Calculated properties

compound; case; method; remark; segregation energy E_seg with respect to the middle of the film (negative values favor segregation) [eV per Si]
a free-standing (101) film of 6 cation layers cut from tetragonal (P42/nmc) Hf0.5Zr0.5O2; indexed on a 3.6 × 3.6 × 5.2 Å cell, Hf and Zr in alternate planes, bare, doped with 1 Si for Hf per 45 Å² cell, dopants in the second cation layer; PBEsol on r²SCAN+rVV10 geometries; the same calculation in r2SCAN+rVV10 missed its lab check; -0.069
free-standing HfO2 slab (parent phase: polar orthorhombic Pca21, orientation: (001), cation layers: 6); c as the polar axis, 1×2 supercell of area 52 Å², positive and negative faces capped with 2 OH⁻ and 2 H⁺ respectively, 1 Hf replaced by Si in the cation layer nearest the positive face; r²SCAN+rVV10; this method missed its lab check; -1.424